First-principles data

formula & symmetry & system & functional & remark & result \\
\hline
In5Ga3As8 & R3 & Al substituting for Ga, 1 in 6 & BEEF-vdW & doubtful: it includes the strain energy of another functional's geometry & substitution energy -0.24 eV \\
W2IrCo & P4/mmm & Ni substituting for Co, 1 in 8 & GGA-PBEsol & - & N(E) within ~0.4 eV of EF 0.578 states/eV per atom \\
YCu4Zn2(100) surface & I4/mmm & 9.5-Å-thick slab & r²SCAN & - & WF 4.18 eV \\
Y3As2Bi & P-3m1 & neutral antisite bismuth on the arsenic sublattice (BiAs), vs. pure elements, 24 atoms/cell & r2SCAN+SOC & doubtful: it includes the strain energy of another functional's geometry & ΔEf 1.74 eV \\
Nb6Cr2Sn & Imm2 & - & r²SCAN & - & cell volume per atom 16.9 Å³ per atom \\
ordered AlP0.5As0.5 & C222 & germanium dopant on an arsenic site (GeAs) (site 1 of 2), 1-in-12 replacement & MACE-MPA-0 (machine-learned potential) & - & substitution energy 1.53 eV \\
V2AuS4 & Imm2 & (110) surface, 9.2 Å film & HSE12s & doubtful: it includes the strain energy of another functional's geometry & specific surface energy 0.80 J/m2 \\
LaSeS & Cm & - & N12 & doubtful & me* 0.75 m_e \\
Nb2B3(001) surface & Cmcm & 4.7-Å-thick slab & r²SCAN & - & WF 4.41 eV \\
BaCu2In(10-10) surface & P63/mmc & 11.7-Å-thick slab & TASK & doubtful & N(E) within ~0.2 eV of EF 0.468 states/eV per atom \\
KInTe2 & I4/mcm & neutral tellurium self-interstitial (Te_i), 32-atom simulation cell & HSE & - & computed largest energy gap near the Fermi level 1.704 eV; computed HOMO-LUMO energy gap ΔEHL 1.704 eV \\
LaCu2O4 & I41/a & neutral helium at an interstitial site (He_i), 28-atom simulation cell & PBEsol+DMFT & doubtful: the cells may differ in a second way, such as a distortion that only some of them made, so their differences needn't come from the stated change & largest paramagnetic-state d-shell local moment at long times 0.622 μB \\
CuMnGaSeS2 & P1 & - & HSE & not the ground state; doubtful: it includes the strain energy of another functional's geometry & formation energy -0.80 eV atom⁻¹ \\
Ba2Ga3Al4Ge & P-4m2 & neutral missing gallium atom (VGa) (4-fold site), 40-atom simulation cell & HSE03 & - & N(E) within ~0.4 eV of EF 0.256 states/eV per atom \\
BaSr2Fe2O6 & I4/mmm & - & GGA-PBEsol & not the ground state & C13 65.18 GPa; C33 208.2 GPa; C44 57.31 GPa; highest spin magnetic moment among all atomic sites 3.225 μB; polycrystalline Poisson's ratio ν (Hill average) 0.241; speed of sound (longitudinal, polycrystalline) 5.546 km s⁻¹ \\
HfNb2CN2(110) surface & I4mm & 6.7-Å-thick slab & HSE & doubtful: it includes the strain energy of another functional's geometry & specific surface energy 1.56 J/m2 \\